Calculated properties

Fe$_{2}$PdNi [P4/mmm] | EAM (force field) (remark: doubtful: it relaxed to a cell whose proportions differ from the given one's by over 8%) | stiffness matrix element C44: 98.56 GPa | Voigt-Reuss-Hill Poisson ratio ν$_{VRH}$: 0.359
TiWTe$_{8}$ [P422] | PET-OMat-S (machine-learned potential) | stiffness matrix element C44: 11.23 GPa
Ba2InNbO6 [P4/mmm] | SevenNet-l3i5 (machine-learned potential) | stiffness matrix element C44: 66.30 GPa | Voigt-Reuss-Hill Poisson ratio ν$_{VRH}$: 0.260 | longitudinal sound velocity v$_{l}$ (polycrystalline): 5.947 km s⁻¹ | polycrystalline shear wave velocity: 3.386 km s⁻¹ | Debye temperature Θ$_{D}$ from the average sound velocity: 454.0 K
Zr2TaC [P63/mmc] | SevenNet-0 (machine-learned potential) | stiffness matrix element C44: 8.81 GPa